First-principles data

1T-VS2, constrained to the VSe2 lattice by DFT (LDA) → total magnetic moment per atom 0.0 Bohr magnetons per atom
WMoCo6 (space group P-6m2), +1.5% uniaxial strain along [11-20] by DFT-PBE → total magnetic moment per atom 0.2 Bohr magnetons per atom